Formula	Symmetry	Method	Result
HfAgGa intermetallic	P-6m2	GGA-PBEsol	(ρλ)_avg over directions 12.83 10⁻¹⁶ Ω m²; basal-plane resistivity scaling figure of merit (ρ_0λ) 18.07 10⁻¹⁶ Ω m²; (ρλ)_c 8.123 10⁻¹⁶ Ω m²; Poisson's ratio (Hill) 0.287; aggregate compressional wave velocity V_P 4.398 km s⁻¹; transverse elastic wave velocity in the polycrystal 2.405 km s⁻¹
YRh2NiB (yttrium rhodium nickel boride)	P4/mmm	GGA-PBEsol	electronic DOS in a window of about ±0.2 eV centered on the Fermi energy 0.064 states/eV per atom